Relaxed structures from a DFT study of N on As's site next to Sn on Ga's site in GaAs (F-43m)

They can include metastable forms and reference structures, such as a clean host or a free molecule. Learned potentials proposed many of the starting structures, and made any amorphous part.

A periodic cell (As127Ga127NSn, charge +1), relaxed in HSE06:
256
Lattice="-11.367 11.367 11.367 11.367 -11.367 11.367 11.367 11.367 -11.367" pbc="T T T"
As 9.943 9.943 -7.103
Ga 8.523 8.523 -5.676
Ga 14.205 8.523 -5.68
Ga 11.359 11.36 -5.673
Ga 8.522 14.206 -5.68
As 7.104 4.265 -4.268
As 9.946 7.101 -4.26
As 15.632 7.099 -4.263
As 7.101 9.946 -4.26
As 12.788 9.944 -4.258
As 9.944 12.788 -4.258
As 7.099 15.632 -4.263
Ga 8.523 5.681 -2.839
Ga 14.225 5.664 -2.842
Ga 5.681 8.523 -2.84
Ga 11.369 8.518 -2.837
Ga 8.518 11.369 -2.837
Ga 5.664 14.225 -2.841
As 7.108 1.421 -1.423
As 12.787 1.42 -1.42
As 4.245 4.245 -1.426
As 15.659 4.23 -1.424
As 9.946 4.262 -1.421
As 1.421 7.109 -1.423
As 7.097 7.097 -1.42
As 12.798 7.092 -1.423
As 4.262 9.947 -1.421
As 9.946 9.946 -1.42
As 1.42 12.787 -1.42
As 7.092 12.798 -1.423
As 4.23 15.659 -1.424
Ga 11.365 0.005 0.005
Ga 17.053 0.005 0.005
Ga 2.833 2.833 0.026
Ga 8.528 2.842 0.002
Ga 14.209 2.841 -0.001
Ga 19.847 2.864 -0.028
Ga 5.675 5.675 0.003
Ga 11.368 5.683 0
Ga 17.041 5.688 -0.003
Ga 2.842 8.528 0.002
Ga 8.522 8.523 0
Ga 14.206 8.525 -0.001
Ga 0.004 11.366 0.005
Ga 5.683 11.368 0
Ga 2.841 14.209 -0.001
Ga 8.525 14.206 -0.001
Ga 5.688 17.041 -0.003
Ga 0.004 17.053 0.005
Ga 2.863 19.847 -0.028
As 7.108 -1.423 1.421
As 12.787 -1.42 1.42
As 4.269 1.415 1.415
As 9.949 1.431 1.431
As 15.628 1.42 1.42
As 21.233 1.427 1.427
As 1.414 4.269 1.415
As 7.105 4.262 1.422
As 12.788 4.265 1.424
As 18.458 4.27 1.424
As -1.423 7.109 1.421
As 4.262 7.105 1.422
As 9.946 7.105 1.42
As 15.622 7.106 1.424
As 1.431 9.949 1.431
As 7.104 9.946 1.42
As -1.42 12.787 1.42
As 4.265 12.788 1.424
As 1.42 15.628 1.42
As 7.106 15.622 1.424
As 4.269 18.458 1.424
As 1.427 21.233 1.427
Ga 2.833 0.026 2.833
Ga 8.528 0.002 2.842
Ga 14.209 -0.001 2.842
Ga 0.026 2.833 2.833
Ga 5.687 2.846 2.846
Ga 17.039 2.842 2.842
Ga 2.845 5.688 2.846
Ga 8.528 5.685 2.845
Ga 14.203 5.687 2.848
Ga 0.002 8.528 2.842
Ga 5.685 8.528 2.845
Ga 11.361 8.531 2.842
Ga 8.531 11.361 2.842
Ga -0.001 14.209 2.842
Ga 5.687 14.203 2.848
Ga 2.842 17.04 2.842
Ga 19.847 -0.029 2.863
Ga 11.367 2.859 2.859
Ga 2.859 11.367 2.859
Ga -0.029 19.847 2.864
As 4.245 -1.426 4.245
As 15.659 -1.424 4.231
As -1.426 4.245 4.245
As -1.425 15.659 4.231
As 9.946 -1.421 4.262
As 1.414 1.415 4.269
As 7.105 1.422 4.262
As 12.788 1.424 4.265
As 18.458 1.424 4.27
As 4.262 4.262 4.262
As 9.949 4.292 4.292
As 15.624 4.266 4.266
As 1.421 7.105 4.262
As 7.103 7.103 4.262
As 12.777 7.112 4.27
As -1.421 9.947 4.262
As 4.292 9.949 4.292
As 9.945 9.945 4.271
As 1.423 12.788 4.265
As 7.112 12.777 4.27
As 4.265 15.624 4.266
As 1.423 18.459 4.27
Ga 8.523 -2.84 5.681
Ga 14.225 -2.842 5.664
Ga 5.675 0.003 5.675
Ga 11.368 0 5.683
Ga 17.041 -0.003 5.688
Ga 2.845 2.846 5.688
Ga 8.528 2.845 5.686
Ga 14.203 2.848 5.687
Ga 0.003 5.675 5.675
Ga 5.684 5.684 5.684
Ga 11.367 5.729 5.729
Ga 17.043 5.686 5.686
Ga -2.84 8.523 5.681
Ga 2.845 8.528 5.686
Ga 8.519 8.519 5.685
Ga 14.159 8.522 5.729
Ga 0 11.368 5.683
Ga 5.728 11.367 5.729
Ga -2.842 14.225 5.664
Ga 2.848 14.203 5.687
Ga 8.522 14.16 5.728
Ga -0.003 17.041 5.688
Ga 5.685 17.043 5.686
As 9.946 -4.26 7.101
As 15.632 -4.263 7.099
As 7.097 -1.42 7.097
As 12.798 -1.423 7.093
As 4.262 1.422 7.105
As 9.946 1.42 7.105
As 15.622 1.424 7.106
As 1.421 4.262 7.105
As 7.103 4.262 7.103
As 12.777 4.27 7.113
As -1.42 7.097 7.097
As 4.261 7.103 7.103
As 15.619 7.112 7.112
As -4.261 9.946 7.101
As 1.42 9.946 7.105
As -1.423 12.798 7.093
As 4.27 12.777 7.112
As 1.424 15.622 7.106
As 7.111 15.62 7.112
As 9.932 7.169 7.169
As 7.169 9.932 7.169
As 12.701 9.942 7.176
As 9.941 12.702 7.176
Ga 8.523 -5.676 8.523
Ga 14.205 -5.68 8.523
Ga 5.681 -2.84 8.523
Ga 11.369 -2.837 8.518
Ga 2.842 0.002 8.529
Ga 8.522 0 8.523
Ga 14.206 -0.001 8.525
Ga 0.002 2.842 8.529
Ga 5.685 2.845 8.528
Ga 11.361 2.841 8.531
Ga -2.84 5.681 8.523
Ga 2.845 5.685 8.528
Ga 8.518 5.685 8.519
Ga 14.16 5.728 8.522
Ga -5.677 8.523 8.523
Ga 0 8.523 8.523
Ga 5.685 8.519 8.519
Ga -2.838 11.369 8.518
Ga 2.841 11.361 8.531
Ga -5.68 14.205 8.523
Ga -0.001 14.206 8.525
Ga 5.728 14.16 8.522
Ga 11.14 8.712 8.712
Ga 8.712 11.14 8.712
As 9.943 -7.103 9.943
As 7.101 -4.26 9.946
As 4.262 -1.421 9.947
As 9.946 -1.42 9.947
As 1.431 1.431 9.949
As 7.104 1.42 9.947
As -1.421 4.262 9.947
As 4.292 4.292 9.949
As 9.945 4.27 9.946
As -4.26 7.101 9.946
As 1.42 7.105 9.946
As 7.169 7.169 9.932
As 12.702 7.175 9.942
As -7.103 9.943 9.944
As -1.421 9.947 9.947
As 4.27 9.945 9.946
N 9.91 9.91 9.91
As 7.175 12.702 9.942
Ga 8.712 8.712 11.141
Sn 11.18 11.181 11.181
Ga 11.359 -5.673 11.36
Ga 8.518 -2.837 11.37
Ga 0.004 0.005 11.366
Ga 5.683 0 11.368
Ga 8.531 2.842 11.361
Ga 2.859 2.859 11.368
Ga 0 5.683 11.368
Ga 5.728 5.728 11.367
Ga -2.837 8.518 11.37
Ga 2.841 8.531 11.361
Ga -5.673 11.36 11.36
As 9.941 7.175 12.702
As 7.175 9.941 12.702
As 1.42 -1.42 12.787
As 7.092 -1.423 12.798
As -1.42 1.42 12.787
As 4.265 1.424 12.789
As 1.423 4.265 12.789
As 7.112 4.27 12.777
As -1.423 7.092 12.798
As 4.27 7.112 12.777
Ga 8.523 -5.68 14.206
Ga 5.664 -2.842 14.225
Ga 2.841 -0.001 14.209
Ga 8.525 -0.001 14.206
Ga -0.001 2.841 14.209
Ga 5.687 2.848 14.203
Ga -2.842 5.664 14.225
Ga 2.847 5.687 14.203
Ga 8.522 5.728 14.16
Ga -5.68 8.523 14.206
Ga -0.001 8.525 14.206
Ga 5.728 8.522 14.16
As 7.099 -4.263 15.632
As 1.419 1.42 15.628
As 7.105 1.424 15.622
As 4.265 4.266 15.624
As -4.263 7.099 15.632
As 1.424 7.106 15.622
As 7.111 7.112 15.62
As 4.23 -1.424 15.659
As -1.425 4.23 15.659
Ga 5.687 -0.003 17.041
Ga 2.842 2.842 17.04
Ga -0.004 5.688 17.041
Ga 5.685 5.685 17.043
Ga 0.004 0.005 17.053
As 4.269 1.424 18.459
As 1.423 4.27 18.459
Ga 2.863 -0.028 19.848
Ga -0.029 2.864 19.847
As 1.427 1.427 21.233

A periodic cell (As127Ga127NSn, net moment 1 μB), relaxed in HSE06:
256
Lattice="-11.367 11.367 11.367 11.367 -11.367 11.367 11.367 11.367 -11.367" pbc="T T T"
As 12.822 9.907 -9.907
As 9.907 12.822 -9.907
Ga 11.347 8.511 -8.511
Ga 8.511 11.347 -8.511
As 7.108 7.108 -7.108
As 12.792 7.1 -7.099
As 9.946 9.946 -7.094
As 7.099 12.792 -7.099
Ga 5.688 5.688 -5.688
Ga 11.369 5.678 -5.678
Ga 8.523 8.523 -5.677
Ga 5.678 11.369 -5.678
As 7.119 4.272 -4.273
As 12.79 4.259 -4.259
As 4.272 7.119 -4.273
As 9.95 7.105 -4.26
As 7.105 9.95 -4.261
As 4.258 12.79 -4.258
Ga 5.695 2.86 -2.86
Ga 2.86 5.695 -2.86
Ga 11.368 2.838 -2.838
Ga 17.054 2.837 -2.837
Ga 8.529 5.686 -2.839
Ga 14.211 5.683 -2.841
Ga 5.686 8.529 -2.839
Ga 11.369 8.527 -2.841
Ga 2.838 11.368 -2.838
Ga 8.527 11.369 -2.841
Ga 5.683 14.211 -2.841
Ga 2.837 17.054 -2.837
N 1.608 1.608 -1.609
As 7.094 1.423 -1.423
As 12.79 1.418 -1.418
As 18.481 1.42 -1.42
As 4.24 4.24 -1.448
As 9.947 4.261 -1.419
As 15.632 4.264 -1.42
As 1.423 7.094 -1.423
As 7.091 7.091 -1.419
As 12.79 7.105 -1.42
As 4.261 9.948 -1.418
As 9.941 9.941 -1.42
As 1.418 12.79 -1.418
As 7.105 12.79 -1.42
As 4.264 15.632 -1.42
As 1.42 18.481 -1.42
Ga 2.69 2.69 -0.295
Sn 0.218 0.218 -0.218
Ga 5.668 -0.002 0.002
Ga 11.367 -0.003 0.003
Ga 17.049 0.006 -0.006
Ga 8.521 2.836 -0.006
Ga 14.208 2.849 0.004
Ga -0.002 5.668 0.002
Ga 5.659 5.659 -0.005
Ga 11.367 5.685 0.002
Ga 2.836 8.521 -0.006
Ga 8.517 8.517 0.001
Ga -0.003 11.367 0.003
Ga 5.684 11.368 0.002
Ga 11.364 11.364 0
Ga 2.849 14.208 0.004
Ga 0.006 17.049 -0.006
As 4.174 1.431 1.32
As 1.431 4.174 1.32
As 7.101 -1.417 1.417
As 12.787 -1.426 1.426
As 18.461 -1.421 1.421
As 9.945 1.42 1.42
As 15.629 1.425 1.421
As 7.094 4.254 1.411
As 12.791 4.275 1.432
As -1.417 7.101 1.417
As 4.254 7.094 1.411
As 9.944 7.103 1.423
As 1.42 9.945 1.42
As 7.103 9.944 1.423
As -1.426 12.787 1.426
As 4.275 12.791 1.432
As 1.425 15.63 1.421
As -1.421 18.461 1.421
Ga 5.69 -2.842 2.842
Ga 11.366 -2.85 2.85
Ga 17.044 -2.844 2.844
Ga 2.863 0.007 2.839
Ga 8.52 0 2.84
Ga 14.207 0.002 2.84
Ga 5.624 2.833 2.781
Ga 11.366 2.843 2.838
Ga 17.05 2.847 2.841
Ga 0.006 2.863 2.839
Ga 2.833 5.624 2.781
Ga -2.842 5.69 2.842
Ga 8.517 5.677 2.835
Ga 0 8.52 2.84
Ga 5.677 8.517 2.835
Ga 11.367 8.527 2.847
Ga -2.85 11.366 2.85
Ga 2.842 11.366 2.838
Ga 8.527 11.367 2.847
Ga 0.002 14.208 2.84
Ga -2.844 17.044 2.844
Ga 2.847 17.05 2.841
Ga 14.207 5.707 2.862
Ga 5.707 14.207 2.862
As 7.07 1.425 4.227
As 4.252 4.252 4.247
As 1.425 7.07 4.227
As 7.11 -4.265 4.265
As 12.786 -4.276 4.276
As 4.272 -1.419 4.264
As 9.943 -1.423 4.264
As 15.627 -1.417 4.262
As 1.42 1.42 4.253
As 12.787 1.423 4.262
As -1.419 4.272 4.264
As 9.943 4.262 4.256
As 15.629 4.271 4.266
As -4.266 7.11 4.265
As 7.101 7.101 4.257
As 12.792 7.14 4.297
As -1.423 9.944 4.264
As 4.262 9.943 4.256
As 9.95 9.95 4.266
As -4.276 12.786 4.276
As 1.423 12.787 4.262
As 7.14 12.792 4.297
As -1.417 15.628 4.262
As 4.271 15.629 4.266
Ga 5.697 -5.689 5.689
Ga 11.372 -5.708 5.708
Ga 2.847 -2.841 5.684
Ga 8.531 -2.85 5.69
Ga 14.206 -2.837 5.681
Ga 0.006 0.006 5.685
Ga 5.69 -0.001 5.683
Ga 11.364 0.001 5.682
Ga -2.841 2.847 5.684
Ga 2.837 2.837 5.68
Ga 8.505 2.84 5.66
Ga 14.208 2.844 5.684
Ga -5.69 5.697 5.689
Ga -0.001 5.69 5.683
Ga 5.677 5.678 5.67
Ga 11.366 5.684 5.677
Ga -2.85 8.531 5.689
Ga 2.84 8.505 5.66
Ga 8.525 8.525 5.677
Ga -5.708 11.372 5.707
Ga 0 11.365 5.682
Ga 5.684 11.366 5.677
Ga 11.365 11.365 5.699
Ga -2.838 14.206 5.681
Ga 2.844 14.208 5.684
As 7.12 -7.115 7.115
As 12.815 -7.126 7.126
As 4.271 -4.266 7.105
As 9.956 -4.273 7.113
As 1.425 -1.421 7.104
As 7.111 -1.424 7.105
As 12.785 -1.419 7.105
As -1.421 1.425 7.104
As 4.264 1.42 7.102
As 9.934 1.424 7.092
As -4.267 4.271 7.105
As 1.419 4.264 7.101
As 7.1 4.262 7.096
As 12.786 4.265 7.103
As -7.115 7.12 7.115
As -1.424 7.111 7.105
As 4.262 7.101 7.096
As 9.947 7.103 7.095
As 1.424 9.934 7.092
As 7.103 9.948 7.095
As -4.273 9.956 7.113
As -7.126 12.815 7.126
As -1.419 12.785 7.105
As 4.265 12.786 7.103
Ga 8.586 -5.743 8.534
Ga 5.707 -2.862 8.527
Ga 11.373 -2.845 8.531
Ga 2.849 -0.004 8.526
Ga 8.528 0 8.524
Ga -0.004 2.849 8.526
Ga 5.683 2.841 8.523
Ga 11.363 2.841 8.518
Ga -2.862 5.707 8.527
Ga 2.841 5.683 8.523
Ga 8.526 5.683 8.52
Ga -0.001 8.529 8.524
Ga 5.683 8.526 8.52
Ga 11.374 8.528 8.504
Ga -5.742 8.586 8.534
Ga -2.846 11.373 8.531
Ga 2.841 11.363 8.518
Ga 8.528 11.374 8.504
Ga 11.662 -8.677 8.676
Ga -8.676 11.662 8.676
As 10.047 -7.193 9.936
As 7.14 -4.297 9.942
As 4.275 -1.432 9.943
As 9.947 -1.422 9.947
As 1.418 1.418 9.944
As 7.105 1.42 9.944
As -1.433 4.275 9.943
As 4.259 4.259 9.944
As 9.946 4.263 9.942
As -4.297 7.14 9.942
As 1.42 7.105 9.944
As 7.1 7.1 9.942
As -1.422 9.947 9.947
As 4.262 9.946 9.942
As 9.907 9.907 9.911
As -7.193 10.047 9.936
Ga 8.528 -8.504 11.36
Ga 5.684 -5.677 11.368
Ga 2.842 -2.838 11.367
Ga 8.527 -2.847 11.367
Ga 5.684 -0.002 11.366
Ga -2.839 2.843 11.367
Ga 2.838 2.838 11.366
Ga 8.527 2.841 11.365
Ga -5.677 5.684 11.368
Ga -0.002 5.685 11.366
Ga 5.678 5.679 11.365
Ga -8.504 8.528 11.36
Ga -2.847 8.527 11.367
Ga 2.841 8.527 11.365
Ga 8.512 8.512 11.387
As 7.103 -7.095 12.786
As 4.262 -4.256 12.791
As 1.42 -1.42 12.789
As 7.103 -1.423 12.79
As -1.42 1.42 12.789
As 4.261 1.419 12.786
As -4.256 4.262 12.791
As 1.418 4.261 12.786
As 7.105 4.261 12.784
As -7.095 7.103 12.786
As -1.423 7.103 12.79
As 4.26 7.105 12.784
Ga 5.677 -2.836 14.217
Ga 2.836 0.006 14.212
Ga 0.006 2.836 14.212
Ga 5.686 2.839 14.204
Ga -2.836 5.677 14.217
Ga 2.839 5.686 14.204
As 4.254 -1.411 15.64
As 1.423 1.423 15.64
As -1.411 4.254 15.64
As 4.272 4.272 15.615
Ga 2.86 2.86 17.039
Ga 2.833 -2.781 17.109
Ga -2.781 2.833 17.109
As 1.431 -1.32 18.559
As -1.32 1.431 18.56

A periodic cell (As127Ga127NSn, charge -1), relaxed in HSE06:
256
Lattice="-11.367 11.367 11.367 11.367 -11.367 11.367 11.367 11.367 -11.367" pbc="T T T"
As 12.764 9.868 -9.869
As 9.868 12.764 -9.868
Ga 11.346 8.477 -8.478
Ga 8.477 11.346 -8.477
As 7.109 7.109 -7.109
As 12.792 7.073 -7.073
As 9.936 9.936 -7.085
As 7.072 12.792 -7.072
Ga 5.692 5.692 -5.693
Ga 11.373 5.662 -5.662
Ga 8.522 8.522 -5.67
Ga 5.661 11.373 -5.661
As 7.133 4.28 -4.28
As 4.28 7.133 -4.281
As 9.955 7.103 -4.257
As 7.103 9.955 -4.257
As 12.794 4.246 -4.246
As 4.246 12.794 -4.246
Ga 5.703 2.874 -2.874
Ga 2.874 5.703 -2.874
Ga 11.367 2.831 -2.832
Ga 17.065 2.83 -2.83
Ga 8.536 5.69 -2.838
Ga 14.215 5.68 -2.838
Ga 5.69 8.536 -2.838
Ga 11.374 8.528 -2.841
Ga 2.831 11.367 -2.832
Ga 8.528 11.374 -2.841
Ga 5.68 14.215 -2.838
Ga 2.83 17.064 -2.83
N 1.881 1.881 -1.882
As 4.297 4.297 -1.457
As 7.089 1.426 -1.426
As 12.793 1.415 -1.416
As 18.49 1.415 -1.415
As 9.947 4.259 -1.415
As 15.637 4.261 -1.418
As 1.426 7.089 -1.426
As 7.114 7.114 -1.421
As 12.791 7.104 -1.419
As 4.259 9.947 -1.415
As 9.949 9.949 -1.422
As 1.415 12.793 -1.415
As 7.104 12.791 -1.419
As 4.261 15.637 -1.418
As 1.415 18.49 -1.415
Ga 2.73 2.73 -0.387
Sn 0.209 0.21 -0.209
Ga 5.654 0 0
Ga 11.364 0 0
Ga 17.055 0.002 -0.003
Ga 8.515 2.835 -0.006
Ga 14.21 2.85 0.006
Ga 0 5.653 0
Ga 5.69 5.69 -0.011
Ga 11.367 5.684 0.004
Ga 2.835 8.515 -0.006
Ga 8.531 8.531 0.003
Ga 0 11.364 0
Ga 5.684 11.367 0.004
Ga 2.85 14.21 0.006
Ga 0.002 17.055 -0.003
As 4.147 1.433 1.297
As 1.433 4.146 1.297
As 7.095 -1.415 1.415
As 12.788 -1.418 1.417
As 18.451 -1.431 1.431
As 9.942 1.42 1.42
As 15.632 1.426 1.421
As 7.091 4.255 1.413
As 12.792 4.277 1.435
As -1.415 7.095 1.415
As 4.255 7.09 1.413
As 9.945 7.104 1.427
As 1.421 9.942 1.42
As 7.104 9.945 1.427
As -1.418 12.788 1.417
As 4.277 12.791 1.436
As 1.426 15.632 1.421
As -1.431 18.451 1.431
Ga 5.686 -2.842 2.842
Ga 11.364 -2.836 2.836
Ga 17.037 -2.845 2.845
Ga 2.833 -0.016 2.813
Ga 8.514 -0.001 2.839
Ga 14.208 0.007 2.839
Ga -0.016 2.833 2.813
Ga 5.604 2.821 2.762
Ga 11.364 2.843 2.839
Ga 17.052 2.85 2.844
Ga 2.821 5.604 2.762
Ga -2.842 5.686 2.842
Ga 8.515 5.674 2.836
Ga -0.001 8.514 2.839
Ga 5.674 8.514 2.836
Ga -2.836 11.364 2.836
Ga 2.843 11.364 2.839
Ga 0.007 14.208 2.839
Ga -2.845 17.037 2.845
Ga 2.85 17.052 2.844
Ga 14.205 5.712 2.868
Ga 11.366 8.528 2.852
Ga 8.528 11.366 2.852
Ga 5.712 14.205 2.868
As 1.415 1.414 4.243
As 7.062 1.426 4.219
As 4.247 4.247 4.24
As 1.426 7.062 4.219
As 7.109 -4.266 4.266
As 12.788 -4.253 4.253
As 4.265 -1.416 4.256
As 9.94 -1.422 4.263
As 15.624 -1.412 4.263
As 12.785 1.424 4.263
As -1.416 4.264 4.256
As 9.943 4.263 4.259
As 15.628 4.274 4.269
As -4.266 7.108 4.266
As 7.101 7.101 4.258
As 12.793 7.147 4.305
As -1.422 9.94 4.263
As 4.263 9.943 4.259
As 9.952 9.952 4.271
As -4.253 12.788 4.252
As 1.424 12.785 4.263
As 7.147 12.793 4.305
As -1.412 15.624 4.263
As 4.274 15.627 4.269
Ga 5.703 -5.695 5.694
Ga 11.378 -5.677 5.676
Ga 8.53 -2.853 5.693
Ga 2.85 -2.844 5.681
Ga 14.205 -2.831 5.677
Ga 0.002 0.002 5.678
Ga 5.684 -0.005 5.676
Ga 11.362 0 5.682
Ga 2.83 2.83 5.669
Ga 8.499 2.838 5.655
Ga 14.205 2.848 5.687
Ga -2.844 2.85 5.681
Ga -5.695 5.703 5.694
Ga -0.005 5.684 5.676
Ga 5.672 5.672 5.663
Ga 11.362 5.691 5.682
Ga -2.853 8.53 5.693
Ga 2.838 8.499 5.655
Ga 8.525 8.525 5.681
Ga -5.676 11.378 5.676
Ga 0 11.362 5.682
Ga 5.691 11.363 5.682
Ga -2.83 14.205 5.677
Ga 2.848 14.205 5.687
As 7.127 -7.12 7.12
As 12.824 -7.07 7.07
As 4.274 -4.269 7.106
As 9.954 -4.277 7.112
As 1.426 -1.421 7.101
As 7.108 -1.424 7.103
As 12.782 -1.42 7.107
As -1.421 1.426 7.102
As 4.261 1.418 7.097
As 9.931 1.425 7.09
As -4.269 4.274 7.106
As 1.418 4.261 7.096
As 7.098 4.261 7.093
As 12.784 4.27 7.106
As -7.12 7.127 7.12
As -1.424 7.108 7.103
As 4.261 7.098 7.093
As 9.951 7.111 7.102
As 1.425 9.931 7.09
As -4.276 9.954 7.112
As 7.111 9.951 7.102
As -7.07 12.824 7.069
As -1.42 12.782 7.107
As 4.27 12.784 7.106
Ga 8.604 -5.763 8.546
Ga 5.712 -2.868 8.529
Ga 11.373 -2.852 8.531
Ga 2.85 -0.007 8.524
Ga 8.528 -0.003 8.523
Ga -0.007 2.85 8.523
Ga 5.68 2.838 8.518
Ga 11.36 2.843 8.517
Ga -2.868 5.712 8.529
Ga 2.838 5.68 8.518
Ga 8.523 5.685 8.517
Ga -0.003 8.528 8.523
Ga 5.685 8.523 8.517
Ga -5.763 8.604 8.546
Ga 11.351 8.553 8.534
Ga -2.852 11.373 8.531
Ga 2.843 11.36 8.517
Ga 8.553 11.351 8.534
Ga 11.754 -8.637 8.636
Ga -8.636 11.753 8.636
As 10.069 -7.221 9.933
As 7.147 -4.305 9.941
As 4.277 -1.436 9.942
As 9.947 -1.425 9.946
As 1.415 1.415 9.941
As 7.104 1.418 9.942
As 4.246 4.246 9.94
As -1.436 4.277 9.942
As 9.945 4.265 9.941
As -4.305 7.147 9.94
As 1.418 7.104 9.942
As 7.073 7.073 9.942
As -1.425 9.947 9.946
As 4.265 9.945 9.941
As -7.22 10.069 9.933
As 9.869 9.868 9.97
Ga 8.554 -8.534 11.383
Ga 5.691 -5.683 11.371
Ga 8.528 -2.853 11.367
Ga 2.843 -2.839 11.37
Ga 0 0 11.37
Ga 5.685 -0.005 11.367
Ga -2.839 2.843 11.37
Ga 2.832 2.831 11.367
Ga 8.528 2.841 11.36
Ga -5.683 5.691 11.371
Ga -0.005 5.684 11.367
Ga 5.662 5.662 11.361
Ga -2.853 8.528 11.367
Ga 2.841 8.528 11.36
Ga 8.478 8.478 11.388
Ga -8.534 8.553 11.383
As 7.111 -7.103 12.783
As 4.263 -4.259 12.79
As 1.42 -1.42 12.791
As 7.104 -1.427 12.789
As -1.42 1.42 12.791
As 4.259 1.415 12.786
As -4.259 4.263 12.79
As 1.415 4.259 12.786
As 7.103 4.257 12.779
As -7.103 7.111 12.783
As -1.427 7.104 12.789
As 4.257 7.103 12.779
Ga 5.674 -2.837 14.219
Ga 2.835 0.006 14.219
Ga 0.006 2.835 14.219
Ga 5.69 2.838 14.197
Ga -2.837 5.674 14.219
Ga 2.838 5.69 14.197
As 4.255 -1.413 15.643
As 1.426 1.426 15.645
As -1.413 4.255 15.643
As 4.28 4.28 15.601
Ga 2.874 2.874 17.031
Ga 2.821 -2.763 17.13
Ga 0 0 17.08
Ga -2.763 2.821 17.13
As 1.433 -1.298 18.587
As -1.298 1.433 18.587
